Simulation summary

3C-SiC (F-43m), Ag(Si), 3C polytype, charge +1, spin 1, about C3v symmetry, nucleus: C with 3 Si at 1.88 Å and 1 Ag at 2.13 Å, 3.45 Å from the atom with the most spin / DD-PBE0 on HSE06 geometries / ¹³C Fermi contact term a: -1.14 MHz / b(¹³C) (where A∥ = a + 2b): -2.60 MHz / ∫(ρ↑ − ρ↓) dV over the atom's Voronoi cell: -0.013 electrons
C (Fd-3m), Li on C's site, charge 0, spin 3/2, about C3v symmetry, nucleus: C with 4 C at 1.49 to 1.55 Å, 4.16 Å from the atom with the most spin, mean of 3 alike / DD-PBE0 on HSE06 geometries / ¹³C Fermi contact term a: -4.15 MHz / b(¹³C) (where A∥ = a + 2b): 0.85 MHz / ∫(ρ↑ − ρ↓) dV over the atom's Voronoi cell: 0.006 electrons